Computed values

Task: estimate the r2SCAN result for orthorhombic Y-Mn-Co compound Y₂MnCo₂ (space group Immm).
Answer: yttrium electric field gradient (V_zz) -5.44 ×10²¹ V/m², Y quadrupolar asymmetry parameter η_Q 0.52, manganese electric field gradient (V_zz) 6.87 ×10²¹ V/m², Mn quadrupolar asymmetry parameter η_Q 0.07, size of the Mn NMR quadrupolar coupling C_Q 54.8 MHz and highest ν_NQR(Mn) 16.4 MHz

Q: What does r2SCAN give for tetragonal RbIF₈ (space group P4/nmm)?
A: The r²SCAN energy gap without spin-orbit interaction is 2.46 eV.

Q: What does r2SCAN give for tetragonal Sr-Pd-Sn compound SrPd₄Sn₄ (space group I4/m)?
A: The lightness (L*) is 83, the CIELAB a* is -1, the b* is 4 and the CIE 1976 a,b chroma is 4.

Task: estimate the r2SCAN result for Rh3Zn2Si (space group Cmmm) (remark: metallic, and in good metals electrons carry most of the heat).
Answer: bulk/shear modulus ratio 2.29, speed of longitudinal sound waves 5.84 km/s, shear-wave speed c_s 3.07 km/s, mean acoustic wave velocity 3.43 km/s, Debye temperature 435 K and minimum lattice thermal conductivity 1.2 W/m-K

Q: What does r2SCAN give for triclinic C₁₅H₁₄BrNO₂ (space group P-1)?
A: The r²SCAN energy gap without spin-orbit interaction is 3.30 eV.

Q: What does r2SCAN give for monoclinic scandium titanium nickel silicide (ScTiNiSi₂) (space group C2/m)?
A: The imaginary part of the interband dielectric function at 3 eV is 13 and the imaginary part of the interband dielectric function at 5 eV is 10.

Task: estimate the r2SCAN result for cubic double perovskite Ba₂YNbO₆.
Answer: bulk modulus K 148 GPa

Task: estimate the r2SCAN result for LaMgPt2Zn2 (space group P-3m1).
Answer: Zn 3d orbital occupancy per atom 10 and mean energy of the filled zinc 3d states measured from the Fermi level -7.47 eV

Q: What does r2SCAN+U give for ZnCo2SbO6 (space group P1)?
A: The elastic tensor component C44 is 40.1 GPa, the elastic tensor component C55 is 37.0 GPa, the elastic tensor component C66 is 79.7 GPa, the elastic tensor component C14 is -13.1 GPa, the elastic tensor component C15 is -13.9 GPa and the elastic tensor component C16 is 10.3 GPa.

Q: What does r2SCAN give for Ca3Ga2Sn2 (space group Immm)?
A: The product of resistivity and electron mean free path along the least favourable axis is 147 ×10⁻¹⁶ Ω m².

Q: What does r2SCAN give for tetragonal barium magnesium silver germanide (Ba₂MgAg₄Ge₃) (space group P-4m2)?
A: The reflectance dip wavelength is 440 nm and the reflectivity at the dip wavelength is 40 %.

Q: What does r2SCAN give for tetragonal ScIr₂SiB (space group I4mm)?
A: The lightness (L*) is 75, the CIELAB a* is -2, the b* is 3 and the CIE 1976 a,b chroma is 3.

Task: estimate the r2SCAN+rVV10 result for La5AlSe4 (space group I4/m).
Answer: product of resistivity and electron mean free path along the least favourable axis 32.6 ×10⁻¹⁶ Ω m²

Q: What does r2SCAN give for Sc8PtZn2 (space group C2/m)?
A: The Sc 3d orbital occupancy per atom is 1.9, the mean energy of the filled scandium 3d states measured from the Fermi level is -1.47 eV, the Pt 5d orbital occupancy per atom is 8.9, the mean energy of the filled platinum 5d states measured from the Fermi level is -4.22 eV, the Zn 3d orbital occupancy per atom is 9.9 and the mean energy of the filled zinc 3d states measured from the Fermi level is -7.41 eV.

Q: What does r2SCAN give for orthorhombic Zr-Fe-Ga compound ZrFe₅Ga₇ (space group Imm2)?
A: The zirconium electric field gradient (V_zz) is 2.98 ×10²¹ V/m², the Zr quadrupolar asymmetry parameter η_Q is 0.32, the size of the Zr NMR quadrupolar coupling C_Q is 12.7 MHz and the highest ν_NQR(Zr) is 3.73 MHz.

Task: estimate the r2SCAN result for orthorhombic ytterbium yttrium tantalum oxide (Yb₂YTaO₇) (space group Cmcm).
Answer: mean Bader charge on ytterbium atoms 2.16 e, mean Bader charge on yttrium atoms 2.28 e, mean Bader charge on tantalum atoms 3.04 e and mean Bader charge on oxygen atoms -1.38 e